First-principles data

1. tetragonal CaGeP$_{2}$ (space group I$\bar{4}$2d, no. 122): SCAN0 calculated E$_{g}$^dir 3.114 eV
2. rhombohedral CdBe$_{3}$Se$_{3}$Te (space group R3m, no. 160): PBEsol+U calculated E$_{g}$^dir 1.647 eV
3. Ca2SnGeSe4 (space group P2/m): DD-PBE0 calculated E$_{g}$^dir 1.459 eV
4. monoclinic Ag$_{2}$In$_{2}$SeS$_{3}$ (space group C2, no. 5), +1.5% biaxial strain in (001), no Poisson relaxation: evGW0@r2SCAN calculated E$_{g}$^dir 1.154 eV
5. Sb2SSeTe (space group #11), (010) biaxial strain, ε = +1%: HSEsol calculated E$_{g}$^dir 0.679 eV
6. rhombohedral HgZn$_{4}$Se$_{2}$Te$_{3}$ (space group R3m, no. 160), -2.4% axial strain in the [11$\bar{2}$0] direction: HSE06 calculated E$_{g}$^dir 0.511 eV
7. Mg3SSe2 (space group Immm): HISS calculated E$_{g}$^dir 3.409 eV
8. rhombohedral Cd$_{3}$HgS$_{2}$Se$_{2}$ (space group R3m, no. 160), biaxial ε$_{∥}$ = +2%, (10$\bar{1}$0) plane: r2SCANh calculated E$_{g}$^dir 1.010 eV, E$_{strain}$ 5.075 meV per atom, mean in-plane stress σ$_{∥}$ (positive = tensile) 1.504 GPa